crystal, space group, case, lab value, functional, remark, result
Mn2Fe3Co2, C2/m, "(110) surface, 3.8 Å film", -, r2SCAN, -, density of states within about 0.2 eV of the Fermi level 0.723 states/eV per atom; spin polarisation near the Fermi level -57.47 %; largest spin moment on one atom 3.923 μB
orthorhombic Au₅Cu, No. 65, -, -, PBEsol, -, volume 16.2 Å³/atom
tetragonal K₂Mg₂AsBi, No. 99, -, -, PBEsol, -, volume 29.6 Å³/atom
Ga5As3Sb2, Cm, -, "GaAs0.6Sb0.4 (alloy, F-43m): band gap = 0.95 eV (298 K, E0 transition; flash-evaporated films and bulk samples, optical measurement)", PBE0, -, calculated widest gap near the Fermi level 1.297 eV; calculated gap between filled and empty levels 1.297 eV
W4Te3S5, Cm, -, -, r²SCAN+rVV10, -, volume 21.0 Å³/atom
hexagonal Sc₃RhAl₃Si₂, No. 189, "Zn_Al, 1/9 substitution", -, PBEsol, -, density of states within about 0.4 eV of the Fermi level 0.336 states/eV per atom
MgIn5Se8, I-4m2, -, -, LDA, -, density of states within about 0.4 eV of the Fermi level 0.213 states/eV per atom
monoclinic K₂PtTe₂, No. 12, "Sb_Te, 1/14 substitution", -, PET-OMat-S (machine-learned potential), -, substitution energy 1.01 eV
hexagonal AgGa₃Al, No. 186, -, -, HSE06, doubtful: it includes the strain energy of another functional's geometry, formation energy 0.03 eV/atom
C, Fd-3m, "Ni substituting for C, 1 in 54", -, r2SCAN, -, lattice constant a 3.596 Å; mean distance from the doped site to its 4 nearest neighbours 1.762 Å; change in volume per atom 2.773 %
Ni3Au2CuSn6, P-31m, -, -, PBEsol, without LO-TO splitting, highest zone-center phonon 244 cm-1
hexagonal Mn₃Fe₂Ge₃, No. 193, "Mo_Fe, 1/8 substitution", -, PBEsol, -, density of states within about 0.4 eV of the Fermi level 0.767 states/eV per atom; spin polarisation near the Fermi level -41.24 %; net spin moment of the cell 46.98 μB; largest spin moment on one atom 2.984 μB
V2TiMoS8, Pmm2, "P substituting for S (next to 2 Mo and 1 V), 6.25% P", -, PBEsol+DMFT, -, largest lasting moment of a d shell in the paramagnet 0.672 μB; largest instantaneous moment of a d shell 1.837 μB
kotulskite (PdTe), P63/mmc, "P substituting for Te, 1 in 16", -, HSE06, -, density of states within about 0.4 eV of the Fermi level 0.397 states/eV per atom
In3Ga3N4As2, Cm, -, -, PBEsol, -, density of states within about 0.4 eV of the Fermi level 0.092 states/eV per atom
trigonal TiSn₄S₇Se₃, No. 156, "P_Se (site 1 of 3), dopant: P, 16.7%", -, rev-vdW-DF2, doubtful, net spin moment of the cell 0.142 μB; largest spin moment on one atom 0.036 μB
In2Ga5P3Sb4, Cm, -, -, PBEsol, -, calculated gap between filled and empty levels 0.000 eV
MgScAu2Si2, P-6m2, "(11-20) surface, 6.3 Å film", -, HSEsol+SOC, -, work function 4.39 eV
Ga2Al3As3Sb2, I-4m2, "(100) surface, 8.3 Å film", -, PET-MAD-S 1.6 (machine-learned potential), -, surface energy 0.67 J/m2
A15 Ta₃Sn, -, -, -, r²SCAN-L, -, density of states within about 0.4 eV of the Fermi level 0.995 states/eV per atom
MgO, Fm-3m, "Pb substituting for Mg, 1 in 27", "undoped MgO (rock-salt, Fm-3m): band gap = 7.8 eV (approximate)", optB86b-vdW, -, calculated widest gap near the Fermi level 2.806 eV; calculated gap between filled and empty levels 2.806 eV
RuIr3O8, Immm, "neutral Ru-on-Ir antisite (site 2 of 2), 24-atom cell, from the pure elements", -, PBEsol, -, formation energy -0.82 eV
rhombohedral Ti₃W₃Al₂(101̄0) slab, No. 155, 8.2-Å-thick slab, -, EAM (force field), -, surface energy 1.50 J/m2
CrGaB2O6, R-3, "neutral Ga vacancy, 40-atom cell", -, GW (G0W0 from r²SCAN), -, calculated gap between filled and empty levels 1.810 eV